crystal	symmetry	theory	result
monoclinic Mg₁₇CoAl₁₁	No. 8	r²SCAN	nearest-neighbour bond length d(Co–Al) 2.45 Å; smallest aluminum–aluminum separation d_min 2.64 Å; nearest-neighbour bond length d(Mg–Co) 2.79 Å; nearest-neighbour bond length d(Mg–Al) 2.82 Å; smallest magnesium–magnesium separation d_min 2.94 Å
tetragonal FrRbH₂Cl₄	No. 97	HSE	computed band gap 6.6 eV
NbMnFeGa	F-43m	r²SCAN	real part of the dielectric function at 633 nm 12; Im(ε) at 633 nm 20
orthorhombic BaCa₂	No. 71	r²SCAN	bulk modulus B0 13 GPa